Ta2Cr3Ru (R-3m)
functional: PET-OMat-S (machine-learned potential)
Hill-averaged shear modulus G_H: 59.27 GPa
VRH Young's modulus: 163.5 GPa
elastic constant C11: 309.8 GPa
elastic constant C12: 178.9 GPa
elastic constant C13: 190.6 GPa
elastic constant C33: 295.0 GPa

rhombohedral Sb₄Se₃ (No. 166)
functional: rev-vdW-DF2
Hill-averaged shear modulus G_H: 23.19 GPa
VRH Young's modulus: 58.61 GPa
elastic constant C11: 85.49 GPa
elastic constant C12: 28.20 GPa
elastic constant C13: 29.37 GPa
elastic constant C33: 44.92 GPa

triclinic C₆H₂₂F₄N₂Sn (No. 2)
functional: PET-MAD-S 1.6+D3(BJ) (machine-learned potential)
Hill-averaged shear modulus G_H: 5.46 GPa
VRH Young's modulus: 13.82 GPa
Hill-averaged Poisson ratio: 0.265

trigonal RbNaMoF₆ (No. 149)
functional: DFT (PBEsol)
Hill-averaged shear modulus G_H: 8.61 GPa
VRH Young's modulus: 22.79 GPa
elastic constant C11: 36.89 GPa
elastic constant C12: 20.93 GPa
elastic constant C13: 15.12 GPa
elastic constant C33: 24.06 GPa